According to GGA-PBEsol, Al2B2PSbAs2 in P1 (remark: doubtful: it relaxed to a cell whose proportions differ from the given one's by over 8%) has an energy of mixing from Al2B2PAs3 and Al2B2PSb3 in the Cm structure of 49.68 meV/atom.